Simulation summary

[rVV10] rhombohedral SnPbSeTe (R3m), Sb_Sn, 1 of 7 replaced: lattice constant a = 4.485 Å, lattice constant c = 22.33 Å, mean distance from the doped site to its 6 nearest neighbours = 3.093 Å, change in volume per atom = -0.778 %
[PBEsol] tetragonal PdGa5 (I4/mcm), In_Pd, 1 of 4 replaced: lattice constant a = 6.466 Å, lattice constant c = 10.22 Å, mean distance from the doped site to its 10 nearest neighbours = 2.827 Å, change in volume per atom = 4.910 %